Calculations on a C atom (bonded to 3 H and Al, and to Ru of the surface; one of 2 alike) of intact adsorbed AlMe3 on bare RuAl(110) (coverage 1.00 per nm²) with PBEsol ΔSCF on r2SCAN+rVV10 geometries (remark: its lab check passed, but had no case like this) yield a C 1s core-electron binding energy (CEBE) from E$_{F}$ on a scale anchored to one measured line of 283.89 eV.